1. triclinic CaGe₂O₅, substitutional Na on the Ge site (site 1 of 3), 1 in 8: r2SCAN+D3(BJ)-ATM substitution energy 6.71 eV
2. K3Ir2O6 (R-3), Ba substituting for K, 1 in 12: DFT (r2SCAN) (remark: doubtful) substitution energy -2.82 eV
3. SrPdIn (Pnma), Cd substituting for Pd, 1 in 8: PET-OMat-S (machine-learned potential) substitution energy 0.98 eV
4. orthorhombic Ca₂Pt₃PdZn₄ (C222), substitutional Cu on the Zn site (site 2 of 3), 1 in 12: DFT (r2SCAN) substitution energy 0.66 eV
5. tetragonal SrAu₂ZnSn (I4̄m2), substitutional Co on the Zn site, 1 in 5: vdW-DF2 (remark: doubtful: it includes the strain energy of another functional's geometry) substitution energy 0.74 eV
6. clausthalite (lead monoselenide), substitutional Pd on the Pb site, 1 in 16: SOGGA (remark: doubtful: it includes the strain energy of another functional's geometry) substitution energy 2.12 eV
7. layered LiRhO2 (R-3m), Na substituting for Li, 1 in 13: r2SCAN+rVV10 substitution energy 0.53 eV
8. monoclinic Ga₂Al₂As₃Sb (Cm), substitutional Si on the Sb site (site 2 of 2), 1 in 6: PET-OMat-S (machine-learned potential) substitution energy 0.45 eV